DFT results

[r2SCAN] RbGaSiO4 (P31c): distance to the convex hull = 6 meV per atom, atomization energy per atom = 5.35 eV/atom, density = 3.79 g cm⁻³